Calculated properties

According to DFT-PBEsol, GaB$_2$AlN$_3$As [No. 6] (remark: doubtful: the cell and its end members may not have kept one structure) has a mixing enthalpy with respect to Pm Ga$_3$AlN$_3$As and Pm B$_3$AlN$_3$As of 92.98 meV/atom.